First-principles data

1. InGaZnO4 in the amorphous state, Zn atom (bonded to 4 O; to 5 O without the defect; 2.24 Å from the defect) at an O vacancy (charge 0; the missing O was bonded to 1 In and 3 Zn; nearest metals In at 1.5 Å, Zn at 2.0 Å, Zn at 2.1 Å, Zn at 2.2 Å and Ga at 3.9 Å): r²SCAN (remark: such values missed their lab check; a learned potential made the glass) quadrupole coupling C_Q of ⁶⁷Zn -15.4 MHz, field-gradient asymmetry η 0.77
2. non-crystalline In-Zn oxide of metal composition In:Zn = 1:1, Zn atom (bonded to 4 O at 1.94 to 2.09 Å) (the higher in coupling of 2 such), undefected host, quenched structure no. 1: r²SCAN (remark: such values missed their lab check; a learned potential made the glass) quadrupole coupling C_Q of ⁶⁷Zn 27.1 MHz, field-gradient asymmetry η 0.50
3. amorphous oxide with a metal composition of In:Ga:Zn = 1:1:4, Zn atom (bonded to 5 O; to 4 O without the defect; 2.59 Å from the defect) at interstitial H (charge -1; as a hydroxyl; nearest metals Zn at 2.5 Å, In at 2.5 Å, Zn at 2.6 Å, Zn at 2.6 Å and In at 2.7 Å): r²SCAN (remark: such values missed their lab check; a learned potential made the glass; it may ionize in a larger cell; metals trap two of the electrons, and in HSE06 such forms are almost never as stable as charge +1; includes a lasting rearrangement of the glass) quadrupole coupling C_Q of ⁶⁷Zn 22.0 MHz, field-gradient asymmetry η 0.11
4. amorphous oxide with a metal composition of In:Ga:Zn = 2:2:1, Zn atom (bonded to 5 O at 1.89 to 2.37 Å), undefected host, quenched structure no. 7: HSE06 on r2SCAN geometries (remark: such values missed their lab check; a learned potential made the glass; the sign means little, as η is near 1) quadrupole coupling C_Q of ⁶⁷Zn -26.9 MHz
5. non-crystalline In-Zn oxide of metal composition In:Zn = 1:5, Zn atom (bonded to 5 O; 2.77 Å from the defect) at interstitial H (charge -1; as H on metal; nearest metals Zn at 1.7 Å, Zn at 1.9 Å, In at 2.5 Å, Zn at 2.6 Å and Zn at 2.7 Å): HSE06 on r2SCAN geometries (remark: such values missed their lab check; a learned potential made the glass; usually not the lowest form at this charge) quadrupole coupling C_Q of ⁶⁷Zn 10.0 MHz
6. amorphous In-Ga-Zn oxide (In:Ga:Zn = 5:1:6), Zn atom (bonded to 4 O and 1 H; to 5 O without the defect; 1.87 Å from the defect) at an O vacancy holding one H (charge -1; as H on metal; the missing O was bonded to 1 In, 1 Ga and 2 Zn; nearest metals Zn at 2.0 Å, In at 2.1 Å, Zn at 2.3 Å, Ga at 2.4 Å and Zn at 2.9 Å): HSE06 on r2SCAN geometries (remark: such values missed their lab check; a learned potential made the glass; it may ionize in a larger cell; metals trap two of the electrons, and in HSE06 such forms are almost never as stable as charge +1) quadrupole coupling C_Q of ⁶⁷Zn -13.5 MHz
7. amorphous oxide with a metal composition of In:Ga:Zn = 1:1:2, Zn atom (bonded to 3 O; 3.47 Å from the defect) at an O vacancy (charge 0; the missing O was bonded to 1 In, 1 Ga and 2 Zn; nearest metals In at 1.5 Å, Zn at 2.2 Å, Zn at 2.3 Å, Ga at 2.7 Å and Zn at 3.5 Å): LAK on r2SCAN geometries (remark: such values missed their lab check; a learned potential made the glass) quadrupole coupling C_Q of ⁶⁷Zn 51.0 MHz
8. non-crystalline In-Zn oxide of metal composition In:Zn = 1:3, Zn atom (bonded to 5 O; 1.84 Å from the defect) at an O vacancy (charge 0; the missing O was bonded to 1 In and 3 Zn; nearest metals In at 1.7 Å, Zn at 1.8 Å, Zn at 1.9 Å, Zn at 2.3 Å and Zn at 3.4 Å): r²SCAN (remark: such values missed their lab check; a learned potential made the glass) quadrupole coupling C_Q of ⁶⁷Zn 10.1 MHz, field-gradient asymmetry η 0.43
9. amorphous oxide with a metal composition of In:Ga:Zn = 3:1:2, Zn atom (bonded to 4 O; 3.82 Å from the defect) at an O vacancy (charge 0; the missing O was bonded to 2 In, 1 Ga and 1 Zn; nearest metals In at 1.5 Å, In at 1.7 Å, Ga at 2.3 Å, Zn at 2.9 Å and Ga at 3.4 Å): r²SCAN (remark: such values missed their lab check; a learned potential made the glass; includes a lasting rearrangement of the glass) quadrupole coupling C_Q of ⁶⁷Zn -20.7 MHz, field-gradient asymmetry η 0.70
10. amorphous oxide with a metal composition of In:Ga:Zn = 1:3:2, Zn atom (bonded to 4 O; 3.16 Å from the defect) at an O vacancy holding two H (charge 0; as two H on metals; the missing O was bonded to 2 Ga and 1 Zn; nearest metals Ga at 1.9 Å, Ga at 2.0 Å, Zn at 2.2 Å, Ga at 3.1 Å and Ga at 3.2 Å): HSE06 on r2SCAN geometries (remark: such values missed their lab check; a learned potential made the glass) quadrupole coupling C_Q of ⁶⁷Zn 25.0 MHz
11. amorphous oxide with a metal composition of In:Ga:Zn = 1:3:6, Zn atom (bonded to 4 O and 1 H; to 4 O without the defect; 2.22 Å from the defect) at an O vacancy holding one H (charge -1; as H on metal; the missing O was bonded to 2 Ga and 2 Zn; nearest metals Ga at 1.3 Å, Zn at 1.8 Å, Zn at 2.0 Å, Zn at 3.1 Å and Ga at 3.6 Å): LAK on r2SCAN geometries (remark: such values missed their lab check; a learned potential made the glass; metals trap two of the electrons, and in HSE06 such forms are almost never as stable as charge +1; includes a lasting rearrangement of the glass) quadrupole coupling C_Q of ⁶⁷Zn 22.2 MHz